Within LDA, Ir$_2$Nb (No. 139) is found to have a N(E) within ~0.2 eV of E$_F$ of 1.298 states/eV per atom and an average v$_F$ of 3.107 10⁵ m/s.
FeB-type HfB (Pnma) was studied in GGA-PBEsol, where its N(E) within ~0.2 eV of E$_F$ equals 0.461 states/eV per atom, its G$_{Hill}$ equals 172.2 GPa, its E$_{Hill}$ equals 404.7 GPa, its Poisson's ratio ν$_H$ in the Hill approximation equals 0.175, its longitudinal wave velocity of the polycrystalline aggregate equals 5.947 km s⁻¹ and its S-wave velocity of the polycrystalline material equals 3.731 km s⁻¹.
Within rVV10, SSe$_5$TiZr$_2$ (No. 8) (at p = 0.5 GPa) is found to have a N(E) within ~0.2 eV of E$_F$ of 0.133 states/eV per atom.
Within rev-vdW-DF2, AlSiW$_6$ (No. 200) is found to have a N(E) within ~0.2 eV of E$_F$ of 0.446 states/eV per atom.
LaRu2In2B (P4/mmm) was studied in r²SCAN, where its N(E) within ~0.2 eV of E$_F$ equals 0.332 states/eV per atom, its Drude ħω_p (rms average over x, y and z) equals 2.627 eV, its Drude ħω_p (ab-plane component) equals 2.415 eV, its Drude plasma frequency for light polarized along c equals 3.007 eV, its directionally averaged resistivity–mean free path product equals 30.76 10⁻¹⁶ Ω m² and its (ρλ)_ab equals 32.67 10⁻¹⁶ Ω m².
Within r²SCAN, AgAl$_2$CaGa (No. 107) is found to have a N(E) within ~0.2 eV of E$_F$ of 0.319 states/eV per atom, a Drude ħω_p (rms average over x, y and z) of 5.285 eV, a Drude ħω_p (ab-plane component) of 5.375 eV, a Drude plasma frequency for light polarized along c of 5.099 eV, a directionally averaged resistivity–mean free path product of 15.04 10⁻¹⁶ Ω m² and a (ρλ)_ab of 15.20 10⁻¹⁶ Ω m².
Ag$_3$InSb$_2$ (No. 139) was studied in WC (remark: doubtful), where its N(E) within ~0.2 eV of E$_F$ equals 0.381 states/eV per atom.
Within r2SCAN+rVV10, Pt$_2$S$_4$Te$_2$Zr (No. 156) is found to have a N(E) within ~0.2 eV of E$_F$ of 0.169 states/eV per atom, a G$_{Hill}$ of 28.72 GPa, an E$_{Hill}$ of 69.87 GPa, a single-crystal elastic constant C11 of 144.8 GPa, a single-crystal elastic constant C12 of 38.53 GPa and a single-crystal elastic constant C13 of 18.79 GPa.